Computed values

Q: What does r²SCAN+rVV10 give for RbTcBr₅ (space group C2/c, #15)?
A: The effective mass of electrons is 0.75 m_e.

Q: What does DFT-r2SCAN give for Na₂Sc₂TiS₆ (space group C2/m, #12)?
A: The effective mass of electrons is 1.40 m_e.